Simulation summary

shorted capacitor of tetragonal (P42/nmc) HfO2 (100) between O-ended IrO2(100) electrodes, 8 cation planes thick, clamped to the polar phase's lattice, pseudocubic indices, fourfold axis in the plane along the polar phase's long axis, rutile IrO2 strained to fit the film, abrupt single-domain model | r2SCAN+rVV10 (remark: not checked against measurements; the electrode is strained by up to 5.1%; the film didn't stay uniform, so its phase and any polarization are only the starting ones; an electrode reconstructed; the reference film became distorted at an interface) | excess energy over the otherwise identical capacitor with a polar film: -4 meV per formula unit
a shorted capacitor of tetragonal (P42/nmc) HfO2 (100) between Rh(110) electrodes, 8 cation planes thick, clamped to the polar phase's lattice, pseudocubic indices, fourfold axis in the plane along the polar phase's long axis, fcc Rh strained to fit the film, abrupt single-domain model | r2SCAN+rVV10 (remark: not checked against measurements) | excess energy over the otherwise identical capacitor with a polar film: 84 meV per formula unit | interface-and-field contribution to the energy relative to the polar capacitor: -0.07 J/m2